First-principles data

Within HSE06, ScAlN2 (space group P4/nmm) is found to have a theoretical lowest direct bandgap of 1.281 eV.

AuIn3As2Te2 (space group P-4m2) was studied in HISS, where its theoretical band-gap energy equals 0.23 eV.